DFT results

Formula & Symmetry & Theory & Remark & Conduction-band effective mass [m₀] \\
\hline
CsNaMgO2 & C2/c & rev-vdW-DF2+U & - & 0.33 \\
O8 Sb1 V1 Y2 & #119 & r2SCAN meta-GGA & - & 1.04 \\
Cs2 Li2 Se1 Te1 & #99 & DFT (PBEsol) & doubtful & 0.58 \\
Cs1 O2 P1 S1 & #71 & PBEsol+D3(BJ) & doubtful: it relaxed to a cell whose proportions differ from the given one's by over 8% & 1.66 \\
C1 Li1 Sc1 & #216 & DFT (PBEsol) & - & 0.73 \\
Lu3Se2SF3 & R32 & r2SCAN meta-GGA & - & 0.32 \\
Na2ZnO2 & I4/mmm & mBJ & - & 0.84 \\
F2 Hf1 Te1 & #160 & TPSS & doubtful & 1.75 \\